First-principles data

Rb4H2S in I41/amd, No. 141 by HSE06 => calculated direct band gap 3.98 eV, calculated fundamental gap including spin–orbit effects 3.98 eV
ErCoC2 in Amm2, No. 38 by r²SCAN => imaginary dielectric function ε2 (interband only) at 3 eV 12, imaginary dielectric function ε2 (interband only) at 5 eV 5.5
LaCu3S3 in R-3, No. 148 by r²SCAN => compression modulus 79 GPa
Sr6CrN5 in P63/mcm, No. 193 by r²SCAN (remark: With all its spins parallel, the crystal lies 158 meV per spin above this order in r2SCAN, which is far more than in the model. So its spins don't follow the model, and none of these values can be relied on) => Weiss constant θ -11 K
C19H11NO3 in P-1, No. 2 by r2SCAN+rVV10 => average volume per atom 9.5 Å3/atom
ScZr2Ag in Cm by r²SCAN => avg. Bader charge (Sc) 1.23 e, avg. Bader charge (Zr) 0.13 e, avg. Bader charge (Ag) -1.48 e
Mg3Pd2Au in P4/mmm by r²SCAN => N(EF) 0.33 per eV per atom
Sr2GaSiP in P21/m, No. 11 by r2SCAN+SOC => spin-splitting energy ΔE (VB) 0.00 meV, coefficient α of the SOC-induced valence-band spin splitting 0.00 eV Å, conduction-electron spin splitting 0.00 meV, CB spin-splitting coefficient α 0.00 eV Å